Computed values

| Formula | Symmetry | Method | Result |
|---|---|---|---|
| cubic Ce2Pd21Si6 | Fm-3m | DFT (r2SCAN) | theoretical energy gap 0.00 eV |
| trigonal WAlSi | P3212 | DFT (r2SCAN) | mean Bader charge on tungsten atoms -1.04 e; mean Bader charge on aluminum atoms 1.90 e; mean Bader charge on silicon atoms -0.86 e |
| cubic Mg3Ga | Pm-3m | DFT (r2SCAN) | principal EFG component V_zz at the Mg site -0.25 ×10²¹ V/m²; (V_xx − V_yy)/V_zz at the Mg site 0.00; Mg NQCC (absolute value) 1.21 MHz; highest nuclear quadrupole resonance frequency of magnesium 0.362 MHz; principal EFG component V_zz at the Ga site 0.00 ×10²¹ V/m² |
| tetragonal CaPd4As2 | P42/mnm | DFT (r2SCAN) | nearest-neighbour bond length d(Pd–As) 2.53 Å; nearest-neighbour bond length d(Ca–As) 3.08 Å |